DFT results

crystal	system	functional	remark	C_Q(¹¹⁵In) [MHz]	asymmetry parameter η of the electric field gradient tensor
amorphous In2O3	In atom (bonded to 6 O; 3.83 Å from the defect) at interstitial H (charge -1; as H on metal; nearest metals In at 1.9 Å, In at 1.9 Å, In at 2.7 Å, In at 2.7 Å and In at 3.4 Å)	r2SCAN	such values missed their lab check, which had only other elements; a learned potential made the glass; usually not the lowest form at this charge; includes a lasting rearrangement of the glass	247	0.89
amorphous InGaZnO4 (cooled at 270 K/ps)	In atom (bonded to 6 O; 3.09 Å from the defect) at interstitial H (charge -1; as H on metal; nearest metals Ga at 1.6 Å, Zn at 2.3 Å, Zn at 2.5 Å, In at 3.1 Å and Ga at 3.1 Å)	r2SCAN	such values missed their lab check, which had only other elements; a learned potential made the glass; usually not the lowest form at this charge	362	0.61
In-Ga-Zn oxide (amorphous, 2:1:1 metal atomic ratio)	In atom (bonded to 6 O; 3.80 Å from the defect) at an O vacancy holding one H (charge +1; as H on metal; the missing O was bonded to 2 In and 2 Zn; nearest metals Zn at 2.0 Å, In at 2.2 Å, In at 2.2 Å, Zn at 2.5 Å and Zn at 3.5 Å)	r2SCAN	such values missed their lab check, which had only other elements; a learned potential made the glass	-92	0.59
In-Ga-Zn oxide (amorphous, 2:1:2 metal atomic ratio)	In atom (bonded to 5 O; 3.47 Å from the defect) at an O vacancy (charge +2; the missing O was bonded to 2 In, 1 Ga and 1 Zn; nearest metals Zn at 2.0 Å, Ga at 2.4 Å, In at 2.4 Å, In at 2.4 Å and Zn at 3.2 Å)	r2SCAN	such values missed their lab check, which had only other elements; a learned potential made the glass; includes a lasting rearrangement of the glass	394	0.37